According to r²SCAN+rVV10, Hg3CrSe2F6 (space group P-3m1) has a ΔHf of -1.70 eV/atom.

At the DFT (PBE) level, Re₂MoK₂As₃ (space group Amm2) shows a ΔHf of -0.35 eV/atom.

According to DFT (PBE), potassium difluorophosphate (space group P2₁/m) has a ΔHf of -2.50 eV/atom.

According to r²SCAN+D4, rhodium(III) oxide hydroxide (space group Fdd2) has a ΔHf of -1.05 eV/atom.